Computed values

Ni3TeO6 (space group R3) by r2SCAN+U -> average Ni Bader charge 1.36 e, average Te Bader charge 3.36 e, average O Bader charge -1.24 e